DFT results

formula	case	functional	remark	result
amorphous In-Ga mixed oxide with a molar In-to-Ga ratio of 1:2	O atom (bonded to 4 Ga; 3.65 Å from the defect) at interstitial H (charge -1; as a hydroxyl; nearest metals Ga at 2.5 Å, Ga at 2.6 Å, In at 2.9 Å, In at 3.1 Å and Ga at 3.3 Å)	HSE06 on r2SCAN geometries	such values missed their lab check; a learned potential made the glass; it may ionize in a larger cell; metals trap two of the electrons, and in HSE06 such forms are almost never as stable as charge +1	¹⁷O NMR quadrupolar coupling parameter C_Q 3.24 MHz
polar orthorhombic (Pca21) Hf0.5Zr0.5O2 with Zn on 6.25% of the cation sites and W on 6.25% of the cation sites	stress-free, one quasi-random Hf14Zr14Zn2W2O64 cell, uniform polarization reversal through the tetragonal structure	PBEsol	not checked against measurements	ferroelectric switching barrier 45.0 meV per formula unit; E_reversed − E_initial (dopants fixed in place) -3.7 meV per formula unit; ½ΔP on switching, c-axis component 52.9 μC cm⁻²
gas-phase ion-pair formation e⁻ + FeCpMe(CO)2 → FeCpMe(CO)⁻ + CO⁺ + e⁻	-	PBE0-D3(BJ)//ωB97X-D3(BJ)	not checked against measurements; the double hybrid and the other functionals disagree	thermodynamic threshold energy at 0 K 14.32 eV
In-Ga-Zn oxide (amorphous, 3:2:1 metal atomic ratio)	O atom (bonded to 2 In and 2 Ga; 3.50 Å from the defect) at interstitial H (charge -1; as H on metal; nearest metals In at 1.8 Å, In at 1.9 Å, Zn at 3.0 Å, In at 3.2 Å and Ga at 3.2 Å)	HSE06 on r2SCAN geometries	such values missed their lab check; a learned potential made the glass; usually not the lowest form at this charge; includes a lasting rearrangement of the glass	¹⁷O NMR quadrupolar coupling parameter C_Q 5.08 MHz
OH-terminated amorphous Ta2O5 (4.7 OH/nm²)	reaction O-AlEt2* + H2O → O-AlEt(OH)* + C2H6 (co-reactant's ligand exchange; following O-H* + AlEt3 → O-AlEt2* + C2H6; the grafted Al is bonded to one O and one OH of the surface), 1.27 nm² simulation cell	rev-vdW-DF2//r2SCAN+rVV10	r2SCAN+rVV10 missed its lab check on barriers; a lower path may exist; one patch of a glass that a learned potential made	activation energy with respect to the adsorbed reactant 0.91 eV; ΔE‡ measured from the infinitely separated reactants 0.16 eV; energy barrier of the reverse surface reaction, from adsorbed products 1.91 eV
rutile GeO2:Si (P42/mnm) with Si_Ge on 2.08% of Ge sites, 7.5×10²⁰ cm⁻³	periodic charge-neutral doping, pristine r2SCAN lattice constants, SOC not included	r²SCAN	not checked against measurements	number of mobile carriers per dopant in the bands of the host 0.00
hydroxylated w-ZnO(0001) with a bridging OH coverage of 5.6 nm⁻²	surface Zn atom (bonded to 4 O; 1.3 Å below the adsorbate-free surface's top heavy atom) beside the adsorbed product of the step O-H* + Sn(OMe)4 → O-Sn(OMe)3* + MeOH, adsorbed at an areal density of 0.92/nm²	HSE06 ΔSCF on r2SCAN+rVV10 geometries	its lab check passed, but had no case like this; the slab has an unscreened polarization field; the slab's own field lowers the top's lines by roughly 0.2 eV against the substrate's; the product may have lower forms	Zn 2p3/2 binding energy shift relative to the substrate peak 0.78 eV
the first intermediate in the aqueous cleavage of the Si-Si bond of SiF3-SiH2SiH3 (a cluster model of silicon) by OH⁻	3 further explicit waters, etchant at 1 mol/L, associative path; at this point: adduct	B3LYP-D4/C-PCM	-	Si(central)–Si(leaving) bond length 2.341 Å; new Si–O bond length 1.860 Å; angle θ between the newly formed bond and the bond to the leaving group (LG) 90 °
hydroxylated (-111) face of monoclinic-phase HfO2 bearing 2.3 terminal and 2.3 bridging OH groups per square nanometer	O atom (in C2H6GaO; bonded to H and Ga, and to Hf of the surface) of the adsorbed product of the step O-GaEt2* + H2O → O-GaEt(OH)* + C2H6 (earlier: GaEt3 binds at O-H and loses Et as C2H6), adsorbed at an areal density of 0.76/nm²	PBEsol ΔSCF on r2SCAN+rVV10 geometries	not checked against measurements; the product may have lower forms	oxygen 1s core-electron binding energy shift (ΔCEBE) from O bonded to 2 H in gaseous H2O -2.72 eV
α-Al2O3	C-for-O substitution neighboring an Y-for-Al substitution, charge -1, spin 1/2, about C1 symmetry, nucleus: O with 4 Al at 1.85 to 2.04 Å, 2.66 Å from the atom with the most spin	HSE06	-	isotropic ¹⁷O hyperfine constant A_iso -20.7 MHz; uniaxial hyperfine constant b of the oxygen-17 nucleus (A∥ = a + 2b) -5.88 MHz; ¹⁷O NQCC 2.92 MHz; η_EFG 0.47; atomic spin population (Voronoi partitioning) 0.037 electrons; s-orbital spin population in the atom's PAW sphere 0.002 electrons
γ-InSe (R3m) with Cd on 3.12% of the In sites (5.3×10²⁰ cm⁻³)	bulk layered crystal, periodic array of neutral dopants, site beside 3 Se and 1 In (in its layer's lower half, along z), at the undoped r2SCAN+rVV10 lattice, site symmetry 3m, no spin-orbit coupling	TASK on r2SCAN+rVV10 geometries	not checked against measurements; another form is close in energy, and other methods may prefer it	band velocity renormalization v/v_undoped at the Fermi surface (corrected for Brillouin-zone folding) 0.98; spectral weight of the band crossing E_F after unfolding 84 %; Cd band character at E_F 4.0 %; projection of the pristine host band onto the atom the dopant replaces, at the Fermi surface 0.9 %
zinc-blende CdS	Pd-for-Cd substitution	HSE06	-	lowest charge state that is stable -1 e